First-principles data

At the PBE0-D3(BJ) level, the gas-phase reaction PtCl4 → PtCl3 + Cl shows a d(Pt-Cl) to the leaving ligand in the reactant of 2.221 Å, an overall Wiberg-Mayer bond order between the leaving ligand and the rest of the complex of 0.72, a relaxed stretching force constant of the bond being broken of 275 N/m, a Bader charge of the leaving ligand in the reactant of -0.25 e and a ΔE_elec for dissociation into unrelaxed fragments of 206 kJ/mol.